First-principles data

alpha-cristobalite SiO2 (101) surface carrying 4.9 × 10¹⁴ single silanols/cm², band of the wag of OH2 bonded to Mg (mixed with the rock of OH2 bonded to Mg; skeletal bend at Si bonded to four O; one mode per cell) at the reacting site before the step Mg-O-H* + HfCl4 → Mg-O-HfCl3* + HCl (earlier: MgCp2 binds at O-H and loses Cp as CpH, then H2O replaces the grafted group's Cp with OH, releasing CpH), 1.6 nm² cell by rev-vdW-DF2 (remark: not checked against measurements; other bonds also changed, which the equation doesn't show) -> infrared band strength per cell for out-of-plane polarisation 22 km/mol